The reaction MoO2Br* + H2 → MoHO2* + HBr on methylated amorphous SiO2 (a model of SiOCH), with 2.8 Si-CH3 and 1.4 OH per nm², carrying the product of O-H* + MoO2Br2 → O-MoO2Br* + HBr (1.45 nm² cell, gas at 10 Pa) was studied in transition-state theory on HSE06-D3(BJ)//r2SCAN+rVV10 (remark: not checked against measurements; one patch of a glass that a learned potential made; the slab may have a lower form), where its Arrhenius activation energy of the reaction from the adsorbed state (250 °C) equals 1.43 eV, its log10 of the rate constant of the reaction from the adsorbed state in s⁻¹ (250 °C) equals -4.0, its log10 of the reverse rate constant in s⁻¹ (250 °C) equals 8.7, its Arrhenius activation energy of desorption of the gaseous product (250 °C) equals 0.33 eV, its log10 of the rate constant of desorption of the gaseous product in s⁻¹ (250 °C) equals 11.3 and its log10 of the reaction probability per collision (250 °C) equals -16.4.

The reaction O-H* + HfCl4 → O-HfCl3* + HCl at a full inhibitor layer of acetylacetone (enol) (bound by Hacac + OH* → C5H7O2* + H2O; 3.1 per nm²) on non-crystalline Ta2O5 with 4.7 surface OH groups per square nanometer (1.27 nm² cell, gas at 10 Pa) was studied in transition-state theory on r2SCAN+rVV10 (remark: not checked against measurements; one patch of a glass that a learned potential made; the slab has a lower form; with estimated vibrations), where its Arrhenius activation energy of the reaction from the adsorbed state (250 °C) equals 0.74 eV, its log10 of the prefactor of the reaction from the adsorbed state in s⁻¹ (250 °C) equals 13.1, its log10 of the rate constant of the reaction from the adsorbed state in s⁻¹ (250 °C) equals 6.0, its log10 of the reverse rate constant in s⁻¹ (250 °C) equals 5.5, its Arrhenius activation energy of desorption of the gaseous product (250 °C) equals 0.36 eV and its log10 of the prefactor of desorption of the gaseous product in s⁻¹ (250 °C) equals 15.5.

Within transition-state theory on optB88-vdW//r2SCAN+rVV10, the reaction C2H2N3* + H2 → triazole + H* at a full inhibitor layer of 1,2,4-triazole (bound by triazole + NH2* → C2H2N3* + NH3; 3.4 per nm²) on amorphous Si3N4, surface groups: 4.3 NH2/nm² + 4.3 NH/nm² (1.16 nm² cell, gas at 10 Pa) (remark: r2SCAN+rVV10 missed its lab check on layers' densities and losses; its edge-sharing tetrahedra may be unusually reactive; one patch of a glass that a learned potential made; the slab has a lower form) is found to have a Arrhenius activation energy of the reaction from the adsorbed state (250 °C) of 2.83 eV, a log10 of the rate constant of the reaction from the adsorbed state in s⁻¹ (250 °C) of -14.2 and a log10 of the reaction probability per collision (250 °C) of -27.4.

Within transition-state theory on ωB97M-V//r2SCAN+rVV10, the reaction OH* + Hacac → acac* + H2O (Hacac = acetylacetone (enol)) on amorphous Al2O3 with 7.2 OH per nm² (1.11 nm² cell, gas at 10 Pa) (remark: r2SCAN+rVV10 missed its lab check on sticking probabilities; one patch of a glass that a learned potential made; the slab has a lower form) is found to have a Arrhenius activation energy of the reaction from the adsorbed state (250 °C) of 0.59 eV, a log10 of the rate constant of the reaction from the adsorbed state in s⁻¹ (250 °C) of 7.3 and a log10 of the reaction probability per collision (250 °C) of -0.1.

The reaction HfCl4 → HfCl3* + Cl* at a full inhibitor layer of 1-hexyne (bound by BuCCH → C6H9* + ½ H2; 5.4 per nm²), less one molecule per cell, on bare W(110) (1.48 nm² cell, gas at 10 Pa) was studied in transition-state theory on rev-vdW-DF2//r2SCAN+rVV10 (remark: not checked against measurements; from a constrained structure, not a true saddle; the top may be a constrained point on the way into the layer; with estimated vibrations), where its Arrhenius activation energy of the reaction from the adsorbed state (250 °C) equals 1.43 eV, its log10 of the rate constant of the reaction from the adsorbed state in s⁻¹ (250 °C) equals -1.6 and its log10 of the forward rate per site in s⁻¹, ignoring the reverse reaction (250 °C) equals -12.0.

The reaction O-H* + HfI4 → O-HfI3* + HI at a full inhibitor layer of trimethoxy(propyl)silane (bound by Si(nPr)(OMe)3 + H* → SiC5H13O2* + CH4O; 2.5 per nm²), less one molecule per cell, on non-crystalline HfO2 with 6.7 surface OH groups per square nanometer (1.19 nm² cell, gas at 10 Pa) was studied in transition-state theory on HSE06-D3(BJ)//r2SCAN+rVV10 (remark: not checked against measurements; from a constrained structure, not a true saddle; one patch of a glass that a learned potential made; the constraint may raise the top; the true top may be higher; with estimated vibrations), where its Arrhenius activation energy of the reaction from the adsorbed state (250 °C) equals 1.29 eV, its log10 of the rate constant of the reaction from the adsorbed state in s⁻¹ (250 °C) equals 0.7 and its log10 of the reaction probability per collision (250 °C) equals -0.3.

The reaction HfCp(NMe2)3 → C11H22HfN3* + H* (by C-H scission; HfCp(NMe2)3 = (cyclopentadienyl)tris(dimethylamido)hafnium) at a full inhibitor layer of thiophene (bound by thiophene → C4H4S*; 2.5 per nm²) on clean (0001) surface of ruthenium (1.57 nm² cell, gas at 10 Pa) was studied in transition-state theory on optB88-vdW//r2SCAN+rVV10 (remark: not checked against measurements; with estimated vibrations), where its Arrhenius activation energy of the reaction from the adsorbed state (250 °C) equals 0.66 eV, its log10 of the rate constant of the reaction from the adsorbed state in s⁻¹ (250 °C) equals 2.0, its log10 of the reverse rate constant in s⁻¹ (250 °C) equals 12.6 and its log10 of the reaction probability per collision (250 °C) equals -7.6.

Within transition-state theory on r2SCAN+rVV10, the reaction HfCl4 → HfCl3* + Cl* at a full inhibitor layer of methanesulfonic acid (bound by MeSO3H → CH3SO3* + ½ H2; 5.4 per nm²) on clean (111) surface of copper (1.48 nm² cell, gas at 10 Pa) (remark: not checked against measurements; an inhibitor lifts off the surface, over an unknown barrier; from a constrained structure, not a true saddle; includes a rearrangement of the surface; the inhibitors move aside, over an unknown barrier; the reference layer relaxed to a lower form; the top may be a constrained point on the way into the layer; with estimated vibrations) is found to have a Arrhenius activation energy of the reaction from the adsorbed state (250 °C) of 0.50 eV, a log10 of the prefactor of the reaction from the adsorbed state in s⁻¹ (250 °C) of 13.5, a log10 of the rate constant of the reaction from the adsorbed state in s⁻¹ (250 °C) of 8.7, a log10 of the reverse rate constant in s⁻¹ (250 °C) of -1.9 and a log10 of the reaction probability per collision (250 °C) of 0.0.

Within transition-state theory on optB88-vdW//r2SCAN+rVV10, the reaction MoCl5 → MoCl4* + Cl* at a full inhibitor layer of trimethylamine (bound by NMe3 → C3H8N* + ½ H2; 3.3 per nm²), less one molecule per cell, on clean (110) surface of molybdenum (1.54 nm² cell, gas at 10 Pa) (remark: not checked against measurements; from a constrained structure, not a true saddle; other bonds change too; with estimated vibrations) is found to have a Arrhenius activation energy of the reaction from the adsorbed state (400 °C) of 0.51 eV, a log10 of the rate constant of the reaction from the adsorbed state in s⁻¹ (400 °C) of 9.4, a log10 of the reverse rate constant in s⁻¹ (400 °C) of 0.3 and a log10 of the reaction probability per collision (400 °C) of 0.0.

The reaction [C4H9O3P]H* + Ru(EtCp)2 → [C4H9O3P]Ru(EtCp)* + EtCpH (Ru(EtCp)2 = bis(ethylcyclopentadienyl)ruthenium) at a full inhibitor layer of butylphosphonic acid (bound by BuPO3H2 + OH* → PC4H10O3* + H2O; 3.4 per nm²) on non-crystalline TiO2 with 4.1 surface OH groups per square nanometer (1.46 nm² cell, gas at 10 Pa) was studied in transition-state theory on HSE06-D3(BJ)//r2SCAN+rVV10 (remark: not checked against measurements; one patch of a glass that a learned potential made; with estimated vibrations), where its Arrhenius activation energy of the reaction from the adsorbed state (250 °C) equals 2.91 eV, its log10 of the rate constant of the reaction from the adsorbed state in s⁻¹ (250 °C) equals -15.3, its log10 of the reverse rate constant in s⁻¹ (250 °C) equals -0.7, its Arrhenius activation energy of desorption of the gaseous product (250 °C) equals 1.16 eV, its log10 of the rate constant of desorption of the gaseous product in s⁻¹ (250 °C) equals 4.9 and its log10 of the reaction probability per collision (250 °C) equals -25.9.

Within transition-state theory on HSE06-D3(BJ)//r2SCAN+rVV10, the reaction O-H* + Hf(NMe2)4 → O-Hf(NMe2)3* + HNMe2 (Hf(NMe2)4 = tetrakis(dimethylamido)hafnium) at a full inhibitor layer of aniline (bound by aniline + OH* → C6H6N* + H2O; 2.3 per nm²) on hydroxylated monoclinic ZrO2(-111), with 4.5 bridging OH per nm² (1.33 nm² cell, gas at 10 Pa) (remark: not checked against measurements; from a constrained structure, not a true saddle; the top may be a constrained point on the way into the layer; with estimated vibrations) is found to have a Arrhenius activation energy of the reaction from the adsorbed state (250 °C) of 0.38 eV, a log10 of the rate constant of the reaction from the adsorbed state in s⁻¹ (250 °C) of 8.4, a log10 of the reverse rate constant in s⁻¹ (250 °C) of 9.2 and a log10 of the reaction probability per collision (250 °C) of -0.9.

Within transition-state theory on r2SCAN+rVV10, the reaction [C4H9S]* + Ru(PhEt)(Et-chd) → [C4H9S]Ru(PhEt)* + Et-chd (Ru(PhEt)(Et-chd) = (1-ethyl-1,4-cyclohexadiene)(ethylbenzene)ruthenium) at a full inhibitor layer of butanethiol (bound by BuSH → C4H9S* + ½ H2; 5.6 per nm²), less one molecule per cell, on clean TiN(100) surface (1.78 nm² cell, gas at 10 Pa) (remark: not checked against measurements; from a constrained structure, not a true saddle; its electronic state is in doubt; the reference layer relaxed to a lower form; with estimated vibrations) is found to have a Arrhenius activation energy of the reaction from the adsorbed state (250 °C) of 4.19 eV, a log10 of the prefactor of the reaction from the adsorbed state in s⁻¹ (250 °C) of 13.9, a log10 of the rate constant of the reaction from the adsorbed state in s⁻¹ (250 °C) of -26.4 and a log10 of the reaction probability per collision (250 °C) of -40.6.